Simulation summary

Y2Pd3AuGe4 in P-4m2, no. 115 / r2SCAN / absorptive part of the interband relative permittivity at 3 eV 10 / absorptive part of the interband relative permittivity at 5 eV 7.4